Simulation summary

tetragonal Ga2TeSe4 [I4/m] (+2% uniaxial strain along [001]) was studied in DFT (PBEsol), where its hole conductivity effective mass (directional harmonic mean) equals 1.071 m₀, its strain energy per atom equals 2.279 meV atom⁻¹ and its longitudinal stress in uniaxial tension (+) or compression (−) equals 1.583 GPa. Within HSE06 hybrid DFT, orthorhombic C5H12Cl2N2Pd [P212121] (at 4.5 GPa) (remark: doubtful) is found to have a hole conductivity effective mass (directional harmonic mean) of 4.550 m₀. Within rVV10, triclinic C18H10Cl2O2S2 [P-1] (at 1 GPa) (remark: doubtful) is found to have a hole conductivity effective mass (directional harmonic mean) of 4.139 m₀. Within r2SCAN meta-GGA, trigonal Ca3ZnTaNbO9 [P3m1] (remark: doubtful) is found to have a hole conductivity effective mass (directional harmonic mean) of 0.879 m₀.